Compound & Space group & Case & Functional & Result \\
\hline
Cu2CdTiS4 & P-42m & temperature: 300 & Boltzmann equation in PET-MAD, on a structure that the potential relaxed and DFT didn't & wave-like tunneling fraction of κ_L at room temperature from the Boltzmann transport equation with a machine learning potential 5.76 %; 4ph share of the total scattering rate of heat-carrying phonons at room temperature (phonon BTE with an ML potential) 13.5 %; mean free path above which phonons carry half of the heat at room temperature (Boltzmann transport, machine-learned potential) 49.3 nm; a-axis lattice thermal conductivity at room temperature (BTE, machine-learned potential) 2.44 W/(m K); κ_L along b at room temperature (BTE, MLIP) 2.44 W/(m K); lattice thermal conductivity along the c axis at room temperature (BTE, MLIP) 1.11 W/(m K) \\
K2NaMoO3F3(11-20) surface & R3 & - & r2SCAN+rVV10 & surface energy per unit area 0.58 J/m2 \\